Calculated properties

We ran rev-vdW-DF2 on ReSTe (space group P63mc) (fixed WSTe cell) and found that its density of electronic states g(E) within roughly 0.2 eV on either side of the Fermi level is 0.791 states/eV per atom.
When CoRuTaTi (space group P4mm) (+2% isotropic strain within the (110) plane) is calculated with PBE, the density of electronic states g(E) within roughly 0.2 eV on either side of the Fermi level is 0.702 states/eV per atom, the spin polarization around the Fermi energy is 28.37 %, the largest atomic spin magnetic moment is 1.322 μ_B, the E_strain is 10.90 meV/atom and the mean in-plane stress σ∥ (positive = tensile) is 5.856 GPa.